Computed values

When Ag₃CuS₂ (I4₁/a) (ε_biax = +1.6% in the (001) plane, all other strains zero) is calculated with DFT-r2SCAN, the median ħω of optical transitions is 4.141 eV, the ΔE vs. the undeformed cell is 2.062 meV/atom and the mean in-plane stress σ_∥ (positive = tensile) is 1.218 GPa.

When ScLiAlSn (Pmmm) (on the lattice of ScAgAlSn) is calculated with DFT-PBEsol, the density of electronic states g(E) within roughly 0.2 eV on either side of the Fermi level is 0.323 states/eV per atom, the ⟨v_F⟩ is 6.395 10⁵ m/s, the Hill shear modulus is 49.48 GPa, the isotropic Young's modulus in the Voigt–Reuss–Hill (VRH) scheme is 117.2 GPa, the Voigt-Reuss-Hill Poisson ratio ν_VRH is 0.184 and the longitudinal sound velocity v_l (polycrystalline) is 5.429 km s⁻¹.

We ran CHGNet 0.3.0 (machine-learned potential) on Ag₂InSbSe₄ (I-4m2) and found that its mean atomic volume is 23.8 Å³ per atom.

We ran PET-OMat-S (machine-learned potential) on HfTaGe (I4/mmm) (remark: without LO-TO splitting) and found that its highest optical phonon frequency at Γ is 228 cm-1.